When the reaction BuNH2 → C4H10N* + H* (by N-H scission, opening one of the surface's Si-O bonds; BuNH2 = butylamine) on a-SiO2 slab with 4.1 surface OH per nm² (1.45 nm² supercell, gas pressure 10 Pa) is calculated with transition-state theory on rev-vdW-DF2//r2SCAN+rVV10 (remark: this method missed its lab check on sticking probabilities; one patch of a glass that a learned potential made; the slab has a lower form; with estimated vibrations), the log k (base 10, k in s⁻¹) for the surface reaction from the adsorbed state at 250 °C is -3.0.